Computed values

Within LDA, Ca6AsP2I3 (C2/m) (remark: doubtful) is found to have an effective mass of electrons of 0.43 m_e.
Nb2TaCN2 (P-6m2) was studied in SevenNet-l3i5 (machine-learned potential), where its atomic volume equals 11.3 Å³ per atom.